ordered K0.75Na0.25CuMoN2 (I-4m2) (at 4.5 GPa) was studied in GGA-PBE, where its relative volume variation equals -6.179 %.
ordered PbZr0.5Ti0.5O3 (P4/mmm) (at 7.5 GPa) was studied in GGA-PBEsol, where its relative volume variation equals -3.826 %.
ordered Cd0.5Hg0.5Se (P-4m2) (at 4 GPa) was studied in LDA, where its relative volume variation equals -5.786 %.
N3Nb2Ta (P-3m1) (at 7.5 GPa) was studied in r²SCAN, where its relative volume variation equals -2.156 %.
Within PBE+D3(BJ), AlCl2Pd3Zr2 (I-4m2) (at 2 GPa) is found to have a relative volume variation of -3.366 %.
NaLaZr2O6 (P4/mmm) (at 2 GPa) was studied in GGA-PBE, where its relative volume variation equals -1.240 %.
Co9Ta2Ti (P4/mmm) (at 7.5 GPa) was studied in GGA-PBEsol, where its relative volume variation equals -2.660 %.
AlBiS3 (R3c) (at 0.5 GPa) was studied in GGA-PBEsol, where its relative volume variation equals -0.792 %.